TaB (space group Cmcm) | LDA | mean density of states in a window of roughly ±0.2 eV centred on EF 0.215 states/eV per atom | mean carrier speed at the Fermi energy 6.482 10⁵ m/s
ordered PtGe₀.₅Si₀.₅ (space group Fm-3m, no. 225) | WC | mean density of states in a window of roughly ±0.2 eV centred on EF 0.387 states/eV per atom | mean carrier speed at the Fermi energy 8.795 10⁵ m/s